According to r²SCAN ΔSCF on r²SCAN+rVV10 geometries, a surface O atom (bonded to H and Hf, and to Hf of the adsorbate; donating an H bond to O; 2.7 Å below the adsorbate-free surface's top heavy atom) beside the adsorbed product of the step O-H* + O-HfCl3* → (O)2HfCl2* + HCl (earlier: HfCl4 binds at O-H and loses Cl as HCl) on amorphous HfO2 with 6.7 OH groups/nm² (adsorbed at a surface density of 0.84 × 10¹⁴ per cm²) (remark: its lab check passed, but had no case like this; one small patch, and a learned potential made the glass; the product may have lower forms) has an O 1s core ionization energy (relative to the vacuum level of the surface with no adsorbate, calibrated using one experimental peak) of 535.58 eV, an O 1s binding energy shift relative to the substrate peak of 1.23 eV, an initial-state component of the O 1s binding energy shift with respect to the substrate line of 0.42 eV and a final-state contribution to the O 1s core-level shift relative to the substrate peak of 0.81 eV.
According to HSE06 on r²SCAN geometries, interstitial N at the Lomer edge dislocation in cubic Ge [Fd-3m] (Burgers vector 1/2⟨110⟩, line along ⟨110⟩, glide plane (001), core structure: 5/7 ring, one defect per 16.1 Å of line) (remark: not checked against measurements; an electronic state is unsure; the crystal between the cell's cores is strongly sheared) has an equilibrium charge state q at the dislocation core for EF = E_VBM + 12% of Eg of 1 e, a ground-state charge of the defect in bulk material away from the dislocation, Fermi level 12% of the gap above the valence band edge of 1 e and a Fermi level above the bulk VBM at which the defect in the bulk changes between charge states +1 and -1 of 0.34 eV.
According to PBEsol ΔSCF on r²SCAN+rVV10 geometries, an N atom (in C2H6N; bonded to 2 C, and to Si of the surface) of reacted Ta(NMe2)5 (split into C8H24N4Ta (on O) and C2H6N (on Si)) on dehydrated amorphous SiO2 with strained, exposed Si sites and 1.4 free OH/nm² (adsorbed at a surface density of 0.69 × 10¹⁴ per cm²) (remark: not checked against measurements; one small patch, and a learned potential made the glass; the surface is metastable, as it has a lower form; other products may be lower) has a core-level N 1s binding-energy shift relative to N bonded to 2 C and Ta in gaseous Ta(NMe2)5, a mean over 5 such atoms of 1.56 eV.
According to r²SCAN, N on O's site near the interface of Al2O3 on Al0.25Ga0.75N(0001) (2.8 Å into the amorphous Al2O3 from interface 1, the Ga face, (0001), of Al0.25Ga0.75N against Al2O3, at a site bonded to 4 Al) (remark: one site in one model; a metastable level in HSE06; includes a wider rearrangement of the stack; its depth differs with its charge; the same calculation in HSE06 missed its lab check) has a Fermi level position above the Al0.25Ga0.75N VBM where the stable charge state changes between +1 and 0 of 1.44 eV.